Computed values

compound	symmetry	case	method	remark	transverse orbital magnetoresistance Δρ/ρ (averaged over three axes, with field times mean free path at 100 T nm) [%]	transverse orbital magnetoresistance Δρ/ρ (averaged over three axes, with field times mean free path at 1000 T nm) [%]	longitudinal orbital magnetoresistance Δρ/ρ (averaged over three axes, with field times mean free path at 100 T nm) [%]	longitudinal orbital magnetoresistance Δρ/ρ (averaged over three axes, with field times mean free path at 1000 T nm) [%]
hexagonal BaGe3	#194	cell and coordinates from the r²SCAN meta-GGA	r2SCAN + Boltzmann transport with a constant mean free path	not checked against measurements	1.3	28	0.65	13
tetragonal IrLiSn4	#140	cell and coordinates from the r²SCAN meta-GGA	r2SCAN + Boltzmann transport with a constant mean free path	not checked against measurements	6.1	180	3.0	35
CsCl-type AgLi	-	cell and coordinates from the r²SCAN meta-GGA	HSE06 + Boltzmann transport with a constant mean free path	not checked against measurements	0.75	25	0.085	1.2
cubic LiMgPdSn	#216	cell and coordinates from the r²SCAN meta-GGA	PBEsol + Boltzmann transport with a constant mean free path	not checked against measurements	0.64	21	0.54	17